First-principles data

tetragonal SnZn3Se4 (space group I4/mmm) / LDA (remark: doubtful: it includes the strain energy of another functional's geometry) / formation energy -0.37 eV per atom
Pt3PdNi4 (space group Pmm2) / optPBE-vdW (remark: doubtful: it includes the strain energy of another functional's geometry) / formation energy 0.01 eV per atom
trigonal In2GeCl6 (space group P-3m1) / rev-vdW-DF2 / formation energy -0.97 eV per atom
tetragonal CsNa2PO4 (space group I-42m) / HSE06 / formation energy -2.27 eV per atom